crystal & space group & method & remark & enthalpy of formation [eV/atom] \\
\hline
Lu$_{3}$Ni$_{2}$O$_{6}$ (lutetium nickel oxide) & I4/mmm, tetragonal & vdW-DF-cx & doubtful: it includes the strain energy of another functional's geometry & -2.67 \\
HfTi2S6 & P-31m & rVV10 & - & -1.52 \\
InAl3B2P6 & P3m1 & PET-OMat-S (machine-learned potential) & - & -0.21 \\
pyrite-type CoPS & - & DFT (PBEsol) & - & -0.71 \\
Pt2Cu5Ni & I4/mmm & HSE06 hybrid DFT & doubtful: a missing or small moment may come from starting with too little spin, or none & -0.11 \\
InGa$_{3}$Sb$_{4}$ (indium gallium antimonide) & Amm2, orthorhombic & DFT (PBEsol) & - & -0.09 \\
MgZn$_{4}$S$_{4}$Te & P1, triclinic & DFT-LDA & - & -0.90 \\
Ga$_{5}$As$_{4}$P & Imm2, orthorhombic & PET-OMat-S (machine-learned potential) & - & -0.35 \\
YHf$_{2}$B$_{6}$ (yttrium hafnium boride) & P6/mmm, hexagonal & r2SCAN+D3(BJ)-ATM & - & -0.93 \\
InBiV$_{2}$O$_{8}$ (indium bismuth vanadium oxide) & I$\bar{4}$m2, tetragonal & r2SCAN meta-GGA & - & -2.14 \\
W$_{2}$TiMoS$_{8}$ (tungsten titanium molybdenum sulfide) & P3m1, trigonal & r2SCAN+rVV10 & - & -1.11 \\
W3MoC2Si2 & P3m1 & r2SCAN meta-GGA & - & 0.05 \\